First-principles data

Compound  Space group  System  Theory  Remark  Result
N on O's site in amorphous In-Ga-Zn oxide (In:Ga:Zn = 2:1:1)  -  at an O site originally bonded to In at 2.02 Å, In at 2.06 Å, In at 2.12 Å, Fermi level at the conduction band minimum, against ½N2 and ½O2  DD-PBE0  a learned potential made the glass; not checked against measurements, and a related check on crystals missed; a single hole may be bound too weakly; one site in one model  E_form, charge state 0 4.83 eV
monoclinic HfO2  P21/c  Mg on Hf's site next to a vacancy of O, charge +1, spin 1/2, on the O site with 3 Hf at a mean 2.08 Å, about C1 symmetry, nucleus: Hf with 7 O at 2.02 to 2.24 Å, 2.18 Å from the atom with the most spin  HSE  this charge is never the stable one; the isotropic part lacks core polarization  smallest-magnitude principal value of the ¹⁷⁷Hf hyperfine tensor -15.4 MHz; intermediate-magnitude principal value of the ¹⁷⁷Hf hyperfine tensor -15.9 MHz; largest-magnitude principal value of the ¹⁷⁷Hf hyperfine tensor -17.6 MHz
the aqueous equilibrium [Ru(H2O)6]³⁺ + CO3²⁻ ⇌ [Ru(HCO3)(OH)(H2O)4]⁺ + H2O  -  ligand, in any protonation state: carbonate  PBE0-D3(BJ)/SMD//B3LYP-D4 with no outer waters  the same calculation in ωB97M-V/SMD missed its lab check; the method's mean absolute error on like measurements is 8.8 log units  common logarithm of the equilibrium binding constant at 25 °C 35.8
α-Al2O3  R-3c, #167  carbon in an interstitial position (C_i), M_tot = 1 μ_B at q = +3, M_tot = 0 μ_B at q = +2  r²SCAN  the same atoms are lower as another defect; such values missed their lab check  emission FWHM at 0 K for electron capture in charge state +3 0.72 eV
clean Mo(110) surface  -  1,2,4-triazole adsorbed, 1.12 nm² surface unit cell  transition-state theory on rev-vdW-DF2//r2SCAN+rVV10  this method missed its lab check on desorption  Arrhenius parameter Ea of molecular desorption at 250 °C 2.11 eV; log10 of the molecular desorption rate constant in s⁻¹ at 150 °C -6.7; log10 of the molecular desorption rate constant in s⁻¹ at 250 °C -1.8; log10 of the molecular desorption rate constant in s⁻¹ at 350 °C 1.4; log10 of the molecular desorption rate constant in s⁻¹ at 450 °C 3.7
low quartz (SiO2)  -  vacancy–lithium defect pair (Va_Si–Li_i), charge -2, spin 1/2, about C1 symmetry, nucleus: O with 2 Si at 1.60 to 1.65 Å, 4.83 Å from the atom with the most spin  HSE  HSE06, which gave the structure, may spread the hole too far  isotropic ¹⁷O hyperfine constant A_iso -3.83 MHz; axial component of the ¹⁷O hyperfine tensor, (A∥ − A_iso)/2 -2.02 MHz; ¹⁷O quadrupole coupling constant -5.60 MHz; quadrupole asymmetry parameter 0.15; spin density integrated over the atom's Voronoi cell 0.010 electrons; integrated s spin density inside the atomic PAW sphere 0.001 electrons
oxygen vacancy in amorphous In–Ga–Zn–O (In:Ga:Zn = 3:1:1)  -  simulation cell of 168 atoms, sample ID 4  r²SCAN  a learned potential made the glass; not checked against measurements  mean energy over all O sites relative to the most stable form found, charge +2, each only locally relaxed 1.50 eV; standard deviation of the energy among all O sites at charge state +2 after local relaxation only 0.62 eV
atomic chlorine overlayer on the Ni/Si-terminated (010) surface of NiSi (b < a < c setting)  -  1.16 nm² surface supercell  harmonic free energies on RPBE//rev-vdW-DF2  not checked against measurements; rough, and ignores reactions  θeq(200 °C, 10 Pa Cl2) 6.9 per nm²; θeq(300 °C, 10 Pa Cl2) 6.9 per nm²; θeq(400 °C, 10 Pa Cl2) 6.9 per nm²
gaseous Mo(OOH)Cl4  -  -  ωB97X-D3(BJ)  -  dipole moment 1.86 D
sublimation 1/2 Zn2(C6H10NS2)4(s) → ZnC12H20N2S4(g) (C6H10NS2 has SMILES S=C([S-])N1CCCCC1)  -  1 formula unit per primitive cell of the P-1 molecular crystal  r2SCAN+rVV10//rev-vdW-DF2  the same calculation in rev-vdW-DF2 missed its lab check on differences between like compounds  ΔE_sub (static, no vibrations) 174.5 kJ mol⁻¹; sublimation enthalpy at 298 K, estimated as the static lattice energy magnitude minus 2RT 169.5 kJ mol⁻¹
gaseous IF4  -  name: iodine tetrafluoride  ωB97X-D3(BJ)  -  Hirshfeld charge of the iodine atom 0.86 e; net charge on each F atom from Hirshfeld population analysis -0.22 e; spin population (Hirshfeld) of the iodine atom 0.53; Hirshfeld spin population on each F atom 0.12
bare Ir(111)  -  reaction H2O → OH* + H* (dissociative adsorption), 1.02 nm² cell  transition-state theory on r2SCAN+rVV10  this method missed its lab check on barriers  log k (base 10, s⁻¹) referenced to the adsorbed state, T = 300 °C 5.7; log k (base 10, s⁻¹) referenced to the adsorbed state, T = 400 °C 6.6